Simulation summary

At the HSE06 on r2SCAN geometries level, an O atom (bonded to 2 In, 1 Ga and 1 Zn; 3.25 Å from the defect) at interstitial H (charge +1; as a hydroxyl; nearest metals Ga at 2.5 Å, Zn at 2.5 Å, Zn at 2.7 Å, Ga at 2.7 Å and Ga at 2.8 Å) in amorphous-phase InGaZnO4 (remark: such values missed their lab check; a learned potential made the glass; includes a lasting rearrangement of the glass) shows a nuclear quadrupole coupling constant C_Q of ¹⁷O of -2.45 MHz.